{"compound": "ScSnSbTe4", "space_group": "R3m, No. 160", "method": "DFT-HSE06", "computed Eg [eV]": 0.62}
{"compound": "CaSn4", "space_group": "I4/mmm, No. 139", "method": "DFT-r2SCAN", "computed Eg [eV]": 0.00}
{"compound": "ScBr2I", "space_group": "P6_3/mmc, No. 194", "method": "DFT-PBEsol", "density of states within about 0.2 eV of the Fermi energy [states/eV per atom]": 0.691}
{"compound": "RuGe2", "space_group": "C2/m", "system": "at 15 GPa", "method": "DFT-r2SCAN", "remark": "without LO-TO splitting", "maximum zone-center phonon frequency (no LO-TO splitting) [cm-1]": 376}
{"compound": "HfRu4Zn2Ge", "space_group": "P4/mmm, No. 123", "method": "HSEsol", "density of states within about 0.2 eV of the Fermi energy [states/eV per atom]": 0.642}
{"compound": "Al2B4N5As", "space_group": "R3, No. 146", "method": "DFT (LDA)", "atomic volume [A^3/atom]": 8.9}
{"compound": "CaZn2In", "space_group": "Fm-3m", "method": "DFT-PBEsol", "lowest optical phonon frequency at Γ (imaginary shown as negative) [cm-1]": 114.0, "electron-phonon mass enhancement parameter λ": 0.365, "mean free path le of conduction electrons at 300 K [nm]": 13.16}
{"compound": "Sr2PI", "space_group": "P-3m1, No. 164", "method": "DFT-PBEsol", "average electron effective mass [m0]": 0.61}